DFT results

Crystal, Symmetry, Case, Method, Remark, Result
cobalt disilicide, "Fm-3m, cubic", "C1 (fluorite) structure, pulled along [100] with a hydrostatic tensile preload held at 2 GPa, other stresses relaxed, stress and strain net of the preload", r2SCAN meta-GGA, "run without spin, though a magnetic state lies lower at the highest stress", strain enthalpy (at 1% tensile strain) 0.5 meV/atom; strain enthalpy (at 2.5% tensile strain) 3.0 meV/atom; strain enthalpy (at 5% tensile strain) 11.6 meV/atom; strain enthalpy (at 7.5% tensile strain) 25.0 meV/atom; strain enthalpy (at 10% tensile strain) 42.6 meV/atom; strain enthalpy (at 12.5% tensile strain) 63.8 meV/atom
silicon, "Fd-3m, cubic", "pulled along [111] under a steady isostatic pressure of 8 GPa, otherwise free to deform, stress and strain zeroed after pressurization", r2SCAN meta-GGA, -, strain enthalpy (at 15% tensile strain) 247.8 meV/atom; strain enthalpy (at 17.5% tensile strain) 325.0 meV/atom; strain enthalpy (at 20% tensile strain) 405.3 meV/atom; strain enthalpy (at 22.5% tensile strain) 486.2 meV/atom; strain enthalpy (at 25% tensile strain) 565.9 meV/atom; strain enthalpy (at 27.5% tensile strain) 643.2 meV/atom
molybdenum disilicide, "I4/mmm, tetragonal", "C11b lattice, tensile axis [001], 4 GPa isotropic pressure maintained, all other σij relaxed, σ and ε taken from the pressurized state", r2SCAN meta-GGA, -, strain enthalpy (at 1% tensile strain) 2.1 meV/atom; strain enthalpy (at 2.5% tensile strain) 12.7 meV/atom; strain enthalpy (at 5% tensile strain) 47.2 meV/atom; strain enthalpy (at 7.5% tensile strain) 98.6 meV/atom; strain enthalpy (at 10% tensile strain) 161.9 meV/atom
tantalum, "Im-3m, cubic", "pulled along [111] under a steady isostatic pressure of 8 GPa, otherwise free to deform, stress and strain zeroed after pressurization", r2SCAN meta-GGA, past the first instability in r2SCAN, strain enthalpy (at 37.5% tensile strain) 795.2 meV/atom; strain enthalpy (at 40% tensile strain) 872.4 meV/atom
tungsten disilicide, "I4/mmm, tetragonal", "C11b lattice, tensile axis [001], 8 GPa isotropic pressure maintained, all other σij relaxed, σ and ε taken from the pressurized state", r2SCAN meta-GGA, -, strain enthalpy (at 1% tensile strain) 2.4 meV/atom; strain enthalpy (at 2.5% tensile strain) 14.3 meV/atom; strain enthalpy (at 5% tensile strain) 52.8 meV/atom; strain enthalpy (at 7.5% tensile strain) 109.8 meV/atom
copper, "Fm-3m, cubic", "pulled along [100] under a steady isostatic pressure of 4 GPa, otherwise free to deform, stress and strain zeroed after pressurization", r2SCAN meta-GGA, past the first instability in r2SCAN, strain enthalpy (at 10% tensile strain) 36.3 meV/atom; strain enthalpy (at 12.5% tensile strain) 57.5 meV/atom; strain enthalpy (at 15% tensile strain) 83.3 meV/atom; strain enthalpy (at 17.5% tensile strain) 113.8 meV/atom; strain enthalpy (at 20% tensile strain) 148.3 meV/atom; strain enthalpy (at 22.5% tensile strain) 186.5 meV/atom
Ge, Fd-3m, "under a constant hydrostatic pressure of 8 GPa, in tension along [111], other stresses relaxed, stress and strain counted from the hydrostatic state", r2SCAN meta-GGA, -, strain enthalpy (at 1% tensile strain) 1.2 meV/atom; strain enthalpy (at 2.5% tensile strain) 7.4 meV/atom; strain enthalpy (at 5% tensile strain) 29.2 meV/atom; strain enthalpy (at 7.5% tensile strain) 63.7 meV/atom; strain enthalpy (at 10% tensile strain) 109.3 meV/atom; strain enthalpy (at 12.5% tensile strain) 164.0 meV/atom
TiN, Fm-3m, "under a constant hydrostatic pressure of 8 GPa, in tension along [111], other stresses relaxed, stress and strain counted from the hydrostatic state", r2SCAN meta-GGA, past the first instability in r2SCAN, strain enthalpy (at 35% tensile strain) 1285.7 meV/atom; strain enthalpy (at 37.5% tensile strain) 1441.5 meV/atom; strain enthalpy (at 40% tensile strain) 1600.1 meV/atom; strain enthalpy (at 42.5% tensile strain) 1759.9 meV/atom; strain enthalpy (at 45% tensile strain) 1918.8 meV/atom; strain enthalpy (at 47.5% tensile strain) 2073.2 meV/atom
AlN, P63mc, "wurtzite structure, under a constant hydrostatic pressure of 8 GPa, in shear on (0001) along [1-100], other stresses relaxed, stress and strain counted from the hydrostatic state", r2SCAN meta-GGA, -, strain enthalpy (at 1.4% shear strain) 0.8 meV/atom; strain enthalpy (at 3.5% shear strain) 4.8 meV/atom; strain enthalpy (at 7% shear strain) 19.1 meV/atom; strain enthalpy (at 10.5% shear strain) 42.1 meV/atom; strain enthalpy (at 14% shear strain) 72.7 meV/atom; strain enthalpy (at 17.5% shear strain) 109.8 meV/atom
molybdenum, "Im-3m, cubic", "stretched along [100] with all other stress components relaxed to a constant 2 GPa hydrostatic tension, stress and strain in excess of their hydrostatic values", r2SCAN meta-GGA, -, strain enthalpy (at 1% tensile strain) 1.9 meV/atom; strain enthalpy (at 2.5% tensile strain) 11.6 meV/atom; strain enthalpy (at 5% tensile strain) 44.5 meV/atom; strain enthalpy (at 7.5% tensile strain) 94.8 meV/atom; strain enthalpy (at 10% tensile strain) 157.6 meV/atom; strain enthalpy (at 12.5% tensile strain) 227.6 meV/atom
aluminum, "Fm-3m, cubic", "stretched along [100] with all other stress components relaxed to a constant 2 GPa hydrostatic tension, stress and strain in excess of their hydrostatic values", r2SCAN meta-GGA, past the first instability in r2SCAN, strain enthalpy (at 20% tensile strain) 133.3 meV/atom; strain enthalpy (at 22.5% tensile strain) 161.6 meV/atom; strain enthalpy (at 25% tensile strain) 191.3 meV/atom; strain enthalpy (at 27.5% tensile strain) 222.0 meV/atom; strain enthalpy (at 30% tensile strain) 253.0 meV/atom; strain enthalpy (at 32.5% tensile strain) 283.9 meV/atom
tantalum nitride, "P-6m2, hexagonal", "WC prototype, relaxed (0001)[1-100] shear at fixed hydrostatic pressure P = 4 GPa, stress and strain referenced to the unsheared crystal at P", r2SCAN meta-GGA, -, strain enthalpy (at 17.5% shear strain) 222.5 meV/atom; strain enthalpy (at 19.2% shear strain) 255.4 meV/atom; strain enthalpy (at 21% shear strain) 286.6 meV/atom
C, Fd-3m, "under a constant hydrostatic pressure of 8 GPa, in tension along [111], other stresses relaxed, stress and strain counted from the hydrostatic state", r2SCAN meta-GGA, -, strain enthalpy (at 13.2% tensile strain) 275.1 meV/atom; strain enthalpy (at 13.8% tensile strain) 292.4 meV/atom; strain enthalpy (at 14.4% tensile strain) 312.2 meV/atom; strain enthalpy (at 15% tensile strain) 331.7 meV/atom
gallium arsenide, "F-43m, cubic", "stretched along [100] with all other stress components relaxed to a constant 2 GPa hydrostatic tension, stress and strain in excess of their hydrostatic values", r2SCAN meta-GGA, -, strain enthalpy (at 30% tensile strain) 479.2 meV/atom; strain enthalpy (at 32.5% tensile strain) 543.1 meV/atom; strain enthalpy (at 35% tensile strain) 606.3 meV/atom; strain enthalpy (at 37.5% tensile strain) 667.1 meV/atom
rhodium, "Fm-3m, cubic", "stretched along [111] with all other stress components relaxed to a constant 2 GPa hydrostatic tension, stress and strain in excess of their hydrostatic values", r2SCAN meta-GGA, "run without spin, though a magnetic state lies lower at the highest stress", strain enthalpy (at 1% tensile strain) 2.0 meV/atom; strain enthalpy (at 2.5% tensile strain) 11.8 meV/atom; strain enthalpy (at 5% tensile strain) 44.1 meV/atom; strain enthalpy (at 7.5% tensile strain) 92.3 meV/atom
indium phosphide, "F-43m, cubic", "pulled along [100] under a steady isostatic pressure of 4 GPa, otherwise free to deform, stress and strain zeroed after pressurization", r2SCAN meta-GGA, -, strain enthalpy (at 15% tensile strain) 117.6 meV/atom; strain enthalpy (at 17.5% tensile strain) 162.1 meV/atom; strain enthalpy (at 20% tensile strain) 213.6 meV/atom; strain enthalpy (at 22.5% tensile strain) 271.8 meV/atom; strain enthalpy (at 25% tensile strain) 335.8 meV/atom
cobalt, "P6_3/mmc, hexagonal", "stretched along [2-1-10] with all other stress components relaxed to a constant 2 GPa hydrostatic tension, stress and strain in excess of their hydrostatic values", DFT (PBEsol), -, strain enthalpy (at 10% tensile strain) 58.4 meV/atom
nickel monoaluminide, "Pm-3m, cubic", "pulled along [100] under a steady isostatic pressure of 4 GPa, otherwise free to deform, stress and strain zeroed after pressurization", r2SCAN meta-GGA, -, strain enthalpy (at 1% tensile strain) 0.4 meV/atom; strain enthalpy (at 2.5% tensile strain) 2.5 meV/atom; strain enthalpy (at 5% tensile strain) 9.0 meV/atom; strain enthalpy (at 7.5% tensile strain) 18.5 meV/atom; strain enthalpy (at 10% tensile strain) 30.3 meV/atom; strain enthalpy (at 12.5% tensile strain) 43.6 meV/atom
iridium, "Fm-3m, cubic", "pulled along [111] under a steady isostatic pressure of 4 GPa, otherwise free to deform, stress and strain zeroed after pressurization", r2SCAN meta-GGA, -, strain enthalpy (at 1% tensile strain) 3.0 meV/atom; strain enthalpy (at 2.5% tensile strain) 17.9 meV/atom; strain enthalpy (at 5% tensile strain) 66.9 meV/atom; strain enthalpy (at 7.5% tensile strain) 140.5 meV/atom
tungsten, "Im-3m, cubic", "relaxed shear on the (112) plane in the [-1-11] direction at a fixed hydrostatic pressure of −2 GPa, stress and strain measured from equilibrium at that pressure", r2SCAN meta-GGA, -, strain enthalpy (at 19.2% shear strain) 241.4 meV/atom; strain enthalpy (at 21% shear strain) 273.7 meV/atom
gallium nitride, "P6_3mc, hexagonal", "wurtzite-type, shear along [1-100] on (0001) superimposed on a constant 8 GPa hydrostatic pressure, other stresses relaxed, stress and strain excluding the hydrostatic preload", r2SCAN meta-GGA, -, strain enthalpy (at 21% shear strain) 136.3 meV/atom; strain enthalpy (at 24.5% shear strain) 180.4 meV/atom; strain enthalpy (at 28% shear strain) 228.3 meV/atom; strain enthalpy (at 31.5% shear strain) 277.8 meV/atom; strain enthalpy (at 35% shear strain) 327.2 meV/atom
Ru, P63/mmc, "under a constant hydrostatic pressure of 8 GPa, in shear on (0001) along [1-100], other stresses relaxed, stress and strain counted from the hydrostatic state", r2SCAN meta-GGA, -, strain enthalpy (at 17.5% shear strain) 188.1 meV/atom
ruthenium aluminide, "Pm-3m, cubic", "stretched along [111] with all other stress components relaxed to a constant 2 GPa hydrostatic tension, stress and strain in excess of their hydrostatic values", r2SCAN meta-GGA, "run without spin, though a magnetic state lies lower at the highest stress; past the first instability in r2SCAN", strain enthalpy (at 15% tensile strain) 182.8 meV/atom; strain enthalpy (at 17.5% tensile strain) 228.2 meV/atom; strain enthalpy (at 20% tensile strain) 273.1 meV/atom; strain enthalpy (at 22.5% tensile strain) 316.9 meV/atom